1. ordered Ta0.25Nb0.75S2 (space group R-3m): HSE06+D3(BJ) (remark: doubtful: it includes the strain energy of another functional's geometry) energy of mixing from TaS2 and NbS2 in the R-3m structure -1.887 meV/atom